Calculated properties

Within LDA, a W dopant on a Mo site (W(Mo)) in Mo-Pt compound MoPt₂ (Cmcm) (site fraction 1/12) is found to have a density of electronic states g(E) within roughly 0.4 eV on either side of the Fermi level of 0.587 states/eV per atom.
Within r²SCAN, the (100) surface of Sr3V2O8 (C2) (4.4 Å film) is found to have an ionization potential of 5.55 eV.
a MoSi2-type Au₂Al(100) slab (d_slab = 11.7 Å) was studied in HISS (remark: doubtful: it includes the strain energy of another functional's geometry), where its γ_surf equals 1.33 J m⁻².
A neutral Sr vacancy (V(Sr)) (site 2 of 2) in strontium copper arsenide Sr₃Cu₄As₄ (P-3m1) (33-atom host supercell, chemical potentials taken from the elemental phases) was studied in optB86b-vdW (remark: doubtful: it includes the strain energy of another functional's geometry), where its E_form equals 3.85 eV.
The (10-10) surface of lithium-intercalated graphite (LiC₆) (d_slab = 3.7 Å) was studied in PBEsol, where its computed bandgap energy equals 0.00 eV. Experiment gives bulk LiC6 (P6/mmm) a band gap of 0 eV (a metal, no gap).
Within HSE06, the (0001) surface of Ta-W-Co compound Ta₂WCo₉ (P-3m1) (d_slab = 18.6 Å) (remark: doubtful: it includes the strain energy of another functional's geometry) is found to have a γ_surf of 3.05 J m⁻².
Within PBEsol, a neutral La vacancy in LaSnSe (P4/nmm) (24-atom cell) is found to have a density of electronic states g(E) within roughly 0.4 eV on either side of the Fermi level of 0.575 states/eV per atom.
An Au dopant on a Rh site (Au(Rh)) in Zr-Rh-Cu compound Zr₄RhCu₃ (R-3m) (site fraction 1/4) was studied in SOGGA (remark: doubtful: it includes the strain energy of another functional's geometry), where its substitution energy E_sub equals 0.74 eV.
the Ti-Zn-Ga compound TiZnGa (P6₃/mmc) was studied in SCAN, where its density of electronic states g(E) within roughly 0.4 eV on either side of the Fermi level equals 0.409 states/eV per atom.
Within BEEF-vdW, the La-Ag-Cu compound La₂AgCu (Pmc2₁) is found to have a density of electronic states g(E) within roughly 0.2 eV on either side of the Fermi level of 0.846 states/eV per atom.
A Rb dopant on a Ba site (Rb(Ba)) in barium lanthanum oxide BaLa₂O₄ (Fd-3m) (site fraction 1/4) was studied in r²SCAN, where its unit-cell edge length a equals 10.53 Å, its ⟨d⟩ from the doped site to its 4 NNs equals 2.742 Å and its per-atom volume change ΔV/V0 equals 1.084 %.
Within PET-OMat-S (machine-learned potential), the (110) surface of molybdenum cobalt silicide MoCoSi (F-43m) (d_slab = 9.7 Å) is found to have a γ_surf of 1.87 J m⁻².